Q: What does DFT-PBE give for YNi$_2$Si$_2$ (I4/mmm, No. 139) (+1.6% [100] uniaxial strain)?
A: The density of states within about 0.2 eV of the Fermi energy is 0.598 states/eV per atom.

Task: estimate the DFT-PBE result for In3AlN3Sb (Pmm2).
Answer: density of states within about 0.2 eV of the Fermi energy 0.155 states/eV per atom